Computed values

the breaking of the Si-O bond in a cluster model of SiO2, SiF3-OSi(OH)3, on reaction with OH⁻ in the aqueous phase (+1 explicit H2O, [etchant] = 1 M, associative route) was studied in PBE0-D3(BJ)/SMD//B3LYP-D4 (remark: this method missed its lab check; the change with temperature is unreliable; with so few waters the barrier may be far off), where its log10(k_Eyring/s⁻¹) per bond at 80 °C with 1 mol/L etchant equals -0.4. Within ωB97M-V/SMD//B3LYP-D4, the second intermediate in the aqueous cleavage of the In-O bond of In(OH)2(H2O)-OIn(OH)2(H2O) (a cluster model of In2O3) by acetic acid (3 further explicit waters, etchant at 1 mol/L, a path on which the metal first binds the new group; at this point: with the bond whole and a new group other than water on the metal) is found to have a Wiberg bond order between the central In and the leaving O of 0.40, an IAO partial charge of the central In of 1.56 e and an IAO charge on the leaving O of -0.90 e. Within DFT-r2SCAN, a Ga atom (with a share of the trapped electrons; neighbours O at 1.85, 1.96 and 2.31 Å; nearest metal Zn at 2.47 Å; 2.63 Å from the defect) at an O vacancy holding one H (charge -1; as H on metal; the missing O was bonded to 2 Ga and 1 Zn; nearest metals Ga at 1.9 Å, Zn at 2.1 Å, Ga at 2.6 Å, Zn at 3.0 Å and Zn at 3.1 Å) in non-crystalline Ga-Zn oxide of metal composition Ga:Zn = 1:1 (remark: not checked against measurements; a learned potential made the glass; metals trap two of the electrons; without the cell's charged background, about 0.2 eV higher per unit of positive charge; with the core hole its sign may differ) is found to have an initial-state Ga 1s core-level binding energy shift relative to the Ga average in the defect-free film of 0.26 eV and an initial-state gallium 1s core-electron binding energy minus that of the same atom without the defect of 0.05 eV. Within RPBE on rescaled r2SCAN geometries, N_i in Os (osmium) in P63/mmc, hexagonal (N2 partial pressure of 1 bar, provided no compound precipitates) (remark: the same calculation in r2SCAN missed its lab check on heats of solution) is found to have a log₁₀ c_eq (dissolved N atoms per host atom, T = 100 °C) of -52.0, a log₁₀ c_eq (dissolved N atoms per host atom, T = 400 °C) of -30.9 and a log₁₀ c_eq (dissolved N atoms per host atom, T = 800 °C) of -21.1. The recoil ejection of SiF from the surface of initially bare α-quartz SiO2(0001), closed by siloxane bridges, then modified (added HF: 0.7 per nm²) (kick along the outward normal to the group SiF as a whole, which has 3 Si-O bonds to the surface and whose Si lies 1.52 Å below the highest atom, 1.44 nm² cell at 0 K) was studied in r2SCAN molecular dynamics (remark: not checked against measurements), where its est. post-escape outward K.E. of SiF (recoil energy 23.94 eV) equals 2.41 eV. An O atom (bonded to 2 Ga and 1 Zn at 1.87 to 1.98 Å) in amorphous Ga-Zn oxide (Ga:Zn = 5:1) (defect-free, quenched sample 8) was studied in HSE06 on r2SCAN geometries (remark: such values missed their lab check; a learned potential made the glass), where its ¹⁷O quadrupole coupling constant (C_Q) equals -2.95 MHz. Within DFT-PBEsol, Si diffusion in fcc Ir along the Σ3 (111) symmetric tilt grain boundary with tilt axis [1-10] (remark: the same calculation in r2SCAN missed its lab check) is found to have a substitutional silicon energy relative to the most stable silicon state there of 0.00 eV and an energy of the Si_Ir–V_Ir pair relative to the most stable Si state there of 1.41 eV. Within rev-vdW-DF2, MgCl2 on PtSe2 (antiparallel heterobilayer, AbC AcB → AbC BaC sliding) (stacking written from the bottom layer up, anion sites capitalized, lattice mismatch fully accommodated by strain) (remark: not checked against measurements) is found to have an in-plane lattice parameter a of 3.684 angstrom, a change in the electrostatic potential jump, upper minus lower vacuum of -35.7 mV and a reversible 2D polarisation P_⊥ (half the absolute change in perpendicular dipole moment per unit area) of 0.158 pC/m. Br-substituted hexagonal La2O3(0001), initially bare, with 3.3 O per nm² each swapped for 2 Br (lateral cell area of 1.20 nm²) was studied in HSE06//r2SCAN+rVV10 (remark: a rebuilt layer, which a real surface needn't reach), where its highest occupied state of the slab's upper half relative to the vacuum level equals -8.23 eV and its lowest unoccupied eigenvalue of the upper half of the slab, aligned to the vacuum level equals -3.38 eV. Within DFT-HSE06, Al_Si–Al_Si in 4H-silicon carbide in P63mc, hexagonal (kk configuration on Si sites, total magnetic moment 2 μ_B for q = 0 and 1 μ_B for q = -1, metastable configuration for q = -1) (remark: the spin is unsure; such energies were too low in their lab check) is found to have a vertical optical emission energy, conduction band to defect, charge 0 before capture of 2.88 eV and an optical ionization energy (vertical) for hole detrapping from charge 0 of 0.26 eV. an MFM capacitor at 0 V (ferroelectric: tetragonal P4mm PbZr0.5Ti0.5O3 (001), both electrodes: Au (001)) (17 cation planes, (Zr,Ti)O2-terminated ordered alloy, face-centred cubic Au strained to fit the film, abrupt monodomain) was studied in PBEsol with a finer k-mesh on r2SCAN+rVV10 geometries (remark: the same calculation in r2SCAN+rVV10 missed its lab check; sensitive to the k-mesh; includes any change in the interface's bonding), where its n-type SBH difference between polarization states (away from minus toward the electrode) equals 1.10 eV. Within ωB97M-V/SMD//B3LYP-D4 with no outer waters, the aqueous conversion of [WF2(OH)3(H2O)]⁻ (octahedral, triplet) to [WF2(OH)3]⁻ (trigonal bipyramidal, triplet) (reaction balanced with liquid water) (remark: not checked against measurements) is found to have a standard Gibbs energy change at 25 °C of 0.5 kJ/mol. Within r2SCAN with HSE06 band edges, a vanadium atom occupying a Ga lattice site in GaAl3P4 in P-43m, cubic (alloy with ordered site occupancies) (remark: less sure for a partly filled d or f shell; this method missed its lab check) is found to have an ε(1+/0) − E_v of 0.32 eV, an E_c − ε(1+/0) of 1.99 eV, an ε(0/1−) − E_v of 2.03 eV and an E_c − ε(0/1−) of 0.28 eV. S_i in Ta2N (ditantalum nitride) in P-31m, trigonal (host N forced off its site and replaced there by S, exposed to 1 bar H2S + 1 bar H2, compound formation suppressed) was studied in RPBE on rescaled r2SCAN geometries (remark: not checked against measurements; the lowest interstitial has a host atom off its site, which may take a high barrier to reach; in the undisturbed crystal it would dissolve less, bind to vacancies more strongly and perhaps move faster), where its log₁₀ c_eq (dissolved S atoms per host atom, T = 100 °C) equals -46.6, its log₁₀ c_eq (dissolved S atoms per host atom, T = 400 °C) equals -27.3 and its log₁₀ c_eq (dissolved S atoms per host atom, T = 800 °C) equals -18.2. Within LAK on r2SCAN geometries, an H atom (neighbours Ga at 1.73 Å (which has 4 O), In at 2.05 Å (4 O); nearest O at 2.45 and 2.50 Å) at an O vacancy holding one H (charge 0; as H on metal; the missing O was bonded to 1 In, 1 Ga and 1 Zn; nearest metals Ga at 1.9 Å, Zn at 1.9 Å, In at 2.5 Å, Ga at 2.6 Å and In at 2.9 Å) in non-crystalline InGaZnO4 (remark: a learned potential made the glass; it may ionize in a larger cell; this form is never the stable one in HSE06) is found to have a site-projected s spin magnetisation (PAW sphere) of 0.011 electrons. The etch step (*Si)2(*SiF)CF + F(g) → (*Si)2CF2 + *SiF• (F• breaking the C-Si dimer bond, from the C side; C in place of the reacting Si atom) on Si(100)-(2×1), with one F on each dimer atom (1.18 nm² cell) was studied in r2SCAN+rVV10 (remark: not checked against measurements; other bonds change too), where its ΔE_rxn (separated reactants → product) equals -4.59 eV. Within DFT-HSE06, a Si vacancy near the interface of HfO2 on Si(001) (0.3 Å into the Si from interface 2, the lower (001) face of Si against HfO2, at a site bonded to 2 O + 2 Si) (remark: one site in one model; one charge is only metastable; includes a wider rearrangement of the stack; not converged with the cell's size; this method missed its lab check; includes rebonding) is found to have a mass-weighted displacement ΔQ between charge states 0 and -2 of 21.2 amu^½ Å. The reaction InMe2* → InMe* + Me* (further dissociation; following InMe3 → InMe2* + Me*; the grafted In is bonded to two O of the surface) on bare monoclinic-phase HfO2(-111) (periodic cell with a 1.31 nm² cross section) was studied in HSE06-D3(BJ)//r2SCAN+rVV10 (remark: not checked against measurements), where its energy barrier equals 1.21 eV and its reverse barrier equals 0.02 eV. A Ga atom (bonded to 5 O; 3.43 Å from the defect) at interstitial H (charge -1; as H on metal; nearest metals Ga at 1.5 Å, Ga at 2.6 Å, Ga at 2.8 Å, Ga at 3.4 Å and Zn at 3.4 Å) in a-InGaZnO (In:Ga:Zn = 1:2:1) was studied in LAK on r2SCAN geometries (remark: such values missed their lab check; a learned potential made the glass; usually not the lowest form at this charge; includes a lasting rearrangement of the glass), where its ⁷¹Ga quadrupole coupling constant (C_Q) equals 9.6 MHz. Within r2SCAN on HSE06 geometries, Fe_Hf in HfSiO4 (hafnium silicate) in I41/amd, tetragonal (charge +1, spin 7/2, about C1 symmetry, nucleus: Hf with 8 O at 2.06 to 2.30 Å, 3.84 Å from the atom with the most spin) is found to have a net unpaired spin inside the atomic Voronoi polyhedron of -0.010 electrons. Within ωB97X-D3(BJ), the transition state of the gas-phase silylation MoHCp(CO)3 + SiH4 → MoH(SiH3)(CO)3 + CpH (singlet path) is found to have a magnitude of the imaginary vibrational frequency of 770 cm^-1, a bond length d_Mo–H of the additional bond between the two reacting species of 1.75 angstrom, a Mo–H Mayer BO (additional inter-reactant bond) of 0.50, a bond length d_H–Si of the additional bond between the two reacting species of 1.84 angstrom, a H–Si Mayer BO (additional inter-reactant bond) of 0.32 and a net charge of the first reactant fragment from Hirshfeld population analysis of 0.11 e. Within transition-state theory with Eckart tunneling on PW6B95-D3(BJ)//ωB97X-D3(BJ), the gas-phase ligand exchange SiH2(CH3)(N(CH3)2) + H2 → SiH3N(CH3)2 + CH4 (remark: the same calculation in ωB97M-V missed its lab check on rates) is found to have a log10 rate constant (cm3 molecule-1 s-1, 100 °C, high-P limit) of -48.8, a log10 rate constant (cm3 molecule-1 s-1, 200 °C, high-P limit) of -41.3, a log10 rate constant (cm3 molecule-1 s-1, 300 °C, high-P limit) of -36.3 and a log10 rate constant (cm3 molecule-1 s-1, 400 °C, high-P limit) of -32.8. Within PBEsol on HSE06 geometries, C_O–C_O in HfZrO4 (HZO) in Pc, monoclinic (polar orthorhombic phase, Hf and Zr in alternate (001) planes, charge -1, spin 1/2, on the O site with 2 Hf and 2 Zr at a mean 2.19 Å and the O site with 2 Hf and 2 Zr at a mean 2.19 Å, about C1 symmetry, nucleus: Zr with 6 O at 2.04 to 2.76 Å and 2 C at 2.17 to 2.21 Å, 2.21 Å from the atom with the most spin) (remark: this charge is never the stable one) is found to have a net unpaired spin inside the atomic Voronoi polyhedron of 0.018 electrons. Within PBEsol ΔSCF on r2SCAN+rVV10 geometries, a surface Ta atom (bonded to 5 N, and to O of the adsorbate; 0.5 Å below the adsorbate-free surface's top heavy atom; one of 4 alike) beside intact adsorbed Ti(OiPr)4 on adsorbate-free cubic-phase TaN(100) with structural distortion (surface concentration Γ = 0.65 nm⁻²) (remark: its lab check passed, but had no case like this; the thin slab distorts; the surface is metastable, as it has a lower form; the slab is probably too thin, so it may be 0.4 eV off) is found to have a Ta 4f7/2 binding energy shift relative to the substrate peak of -0.10 eV.